DFT results

According to r2SCAN, BaMn₄GeSe₃ (Amm2, orthorhombic) has a theoretical smallest direct gap of 0.52 eV.
At the r2SCAN level, the rubidium copper fluoride RbCuF₄ (P6̄2m, hexagonal) shows a theoretical smallest direct gap of 1.39 eV.
At the r²SCANh level, the bismuth cobalt iron oxide Bi₂CoFeO₆ (P4mm, tetragonal) shows a theoretical smallest direct gap of 2.76 eV and a mass density of 7.99 g/cm³.
According to HSE06, BaSrOTe (P4/nmm, tetragonal) has a theoretical smallest direct gap of 2.45 eV.
At the r²SCAN+rVV10 level, RbAuI2Br (C2/m) shows a theoretical smallest direct gap of 0.47 eV.
At the HSE06 level, BeC₂O₄ (I4/mcm, tetragonal) shows a theoretical smallest direct gap of 5.73 eV.
At the r²SCAN+U level, the lutetium vanadium oxide LuVO₃ (Fddd, orthorhombic) shows a theoretical smallest direct gap of 1.41 eV.
At the r²SCAN+rVV10 level, the lithium zinc iodide LiZnI₃ (C222₁, orthorhombic) shows a theoretical smallest direct gap of 3.67 eV.
According to r²SCAN+U, the strontium cobalt zirconium oxide Sr₂CoZr₂O₇ (Cmcm, orthorhombic) has a theoretical smallest direct gap of 2.61 eV.
At the r2SCAN level, Eu2O2(SO4) (I-42m) shows a theoretical smallest direct gap of 0.13 eV.
At the r2SCAN level, CrB₃S₆ (R3̄, rhombohedral) shows a theoretical smallest direct gap of 1.86 eV.
At the PBE level, NiSi₃P₄ (I4̄2m, tetragonal) shows a theoretical smallest direct gap of 0.51 eV.
At the HSE06 level, the palladium fluoride PdF₄ (Fdd2, orthorhombic) shows a theoretical smallest direct gap of 2.98 eV.
According to HSE06, K₃Ta(O₂)₄ (I4̄2m, tetragonal) has a theoretical smallest direct gap of 5.67 eV.
At the r²SCAN+rVV10 level, Rb₃Lu₃Te₂S₄ (R3̄m, rhombohedral) shows a theoretical smallest direct gap of 1.51 eV.
At the HSE06 level, the rubidium gallium sulfide RbGaS₂ (C2/c, monoclinic) shows a theoretical smallest direct gap of 4.26 eV.